compound & space group & system & functional & result \\
\hline
ordered InGa0.5Al0.5S3 & No. 146 & R3 order with 88% unlike pairs & PET-OMAD-S (machine-learned potential) & ΔH$_f$ -0.68 eV/atom \\
ReW$_3$ & Pm-3n, cubic & -1.5% biaxial strain in the (001) plane & GGA-PBEsol & volume per atom 15.3 Å³/atom \\
CuK$_2$Sb & Cmcm, orthorhombic & - & PBE0 & calculated direct band gap 2.615 eV \\
RbScTiO4 & I4mm & - & MACE-MPA-0 (machine-learned potential) & volume per atom 15.4 Å³/atom \\